We ran r²SCAN on Ta2Ni2Zn (P4/mbm) and found that its volume is 14 Å³/atom. We ran r²SCAN on SrGaSn (P63/mmc) and found that its resistivity times mean free path along worst axis is 92.2 ×10⁻¹⁶ Ω m². When Cs2KPu3O12 (R-3m) is calculated with r2SCAN shifted to the HSE06 gap, the refractive index at 589 nm (across c) is 2.43 and the refractive index at 589 nm (along c) is 2.08. When Cs4HfTe4 (I-42m) is calculated with r2SCAN+rVV10, the electron mass (in the ab plane) is 1.0 m_e and the electron mass (along c) is 1.1 m_e. When ScNi2Cu4 (I4/mmm) is calculated with r²SCAN, the interband ε2 (3 eV) is 14 and the interband ε2 (5 eV) is 6.0. We ran r2SCAN+U on Cu2UO2(PO4)2 (C2/m) and found that its mean spins with what they induce (Cu) is 1 μB. We ran r²SCAN on MnPtZn2 (Fm-3m) and found that its absorption of a small sphere in water (400 to 700 nm) is 26 μm²/μm³ and its absorption of a small sphere in water (700 to 1350 nm) is 6.6 μm²/μm³. We ran r²SCAN on KAu2O4 (I41/a) and found that its sizes of spin moments (with spin-orbit coupling, O) is 0.16 μB and its net spin moment (with spin-orbit coupling) is 0.95 μB per formula unit. When NaLiAl4Si2O10(OH)2 (C2) is calculated with r²SCAN, the mean electron effective mass is 0.47 m_e. We ran r²SCAN on Co2As (P-62m) and found that its magnetisation is 0.36 T and its spin polarisation at Fermi level is 13 %. We ran r²SCAN on Ti2Rh2Zn (Immm) and found that its interband ε2 (3 eV) is 25 and its interband ε2 (5 eV) is 11. When CaU2O7 (R-3m) is calculated with r²SCAN, the mean Bader basin volume (Ca) is 11.3 Å³, the mean Bader basin volume (U) is 13.6 Å³ and the mean Bader basin volume (O) is 12.7 Å³.